DFT results

Within HSE06, the neutral point defect v_Se (site 2 of 4) in Mo3 Se8 V1 [Pmm2, no. 25] (24-atom cell, from the pure elements) (remark: doubtful: it includes the strain energy of another functional's geometry) is found to have a defect formation energy of 2.34 eV.
The neutral point defect V_In (next to 12 Cu and 4 In) in Ag1 Cu8 In3 [P3m1, no. 156] (36-atom cell, from the pure elements) was studied in r2SCAN+D4 (remark: doubtful: it includes the strain energy of another functional's geometry), where its defect formation energy equals 1.31 eV.
Within r²SCAN, the neutral point defect Pt_Fe in Fe3 Ni4 Pt1 [R-3m, no. 166] (32-atom cell, from the pure elements) is found to have a defect formation energy of -0.25 eV.
Within PBEsol, the neutral point defect Sc_i in In2 N8 Sc3 Y3 [Pm, no. 6] (32-atom cell, from the pure elements) is found to have a defect formation energy of 4.41 eV.
The neutral point defect V_Cu (site 1 of 2) in Cu3 K2 O12 Se4 [P-1, no. 2] (42-atom cell, from the pure elements) was studied in PBEsol, where its defect formation energy equals 1.71 eV.
Within r²SCAN, the neutral point defect V_Te (site 5 of 5) in Ge4 Se1 Sn2 Te5 [Pm, no. 6] (48-atom cell, from the pure elements) (remark: doubtful) is found to have a defect formation energy of 1.50 eV.
A neutral Al vacancy in MnFe2Al [F-43m] (32-atom cell, from the pure elements) was studied in PET-OMat-S (machine-learned potential), where its defect formation energy equals 2.25 eV.
The neutral point defect V_Fe in Al3 Fe1 Si2 [I4cm, no. 108] (24-atom cell, from the pure elements) was studied in r²SCAN, where its defect formation energy equals 2.56 eV.
A neutral Te vacancy (site 1 of 3) in Ti5Te8 [C2/m] (26-atom cell, Te-rich) was studied in r2SCAN+SOC (remark: doubtful: it includes the strain energy of another functional's geometry), where its defect formation energy equals 2.99 eV.
A neutral Pt vacancy (next to 5 Pd and 7 Pt) in Pt4Pd3 [Immm] (35-atom cell, Pd-rich) was studied in SOGGA (remark: doubtful: it includes the strain energy of another functional's geometry), where its defect formation energy equals 1.69 eV.
A neutral Mg vacancy in MgCd3S2Se2 [R3m] (32-atom cell, from the pure elements) was studied in PET-OMat-S (machine-learned potential), where its defect formation energy equals 4.98 eV.
Within HSE06, the neutral point defect V_Co (site 2 of 3) in Al6 Co5 Cu1 [Cmmm, no. 65] (36-atom cell, from the pure elements) (remark: doubtful: it includes the strain energy of another functional's geometry) is found to have a defect formation energy of 1.40 eV.
Within PET-MAD-S 1.6 (machine-learned potential), a neutral Y-on-Zn antisite in YIrZn [Cmcm] (36-atom cell, from the pure elements) is found to have a defect formation energy of 0.49 eV.
The neutral point defect Cl_Ge in a sheet of Cl2 Ge1 Y2 (45-atom cell, from the pure elements) was studied in PBEsol, where its defect formation energy equals -1.50 eV.
The neutral point defect S_Sn (next to 3 S and 3 Se) in ordered Sn0.5Ge0.5S0.75Se1.25 [P3m1, no. 156] (36-atom cell, from the pure elements) was studied in SevenNet-l3i5+D3(BJ) (machine-learned potential), where its defect formation energy equals 2.50 eV.
Within r2SCAN+rVV10, the neutral point defect V_C in Au1 C1 Mn2 [P63/mmc, no. 194] (32-atom cell, from the pure elements) (remark: doubtful: it includes the strain energy of another functional's geometry) is found to have a defect formation energy of 0.81 eV.